At the RPBE on r²SCAN geometries level, bismuth in place of an molybdenum atom in amorphous MoN (mean over sites) (remark: not checked against measurements; a learned potential made the glass; only 2 sites gave a value; sites were chosen for an easy hop of the host's atom) shows an attractive interaction energy with a neighbouring Mo vacancy (negative if repulsive) of 1.74 eV and an Em into a neighbouring V_Mo of 0.49 eV.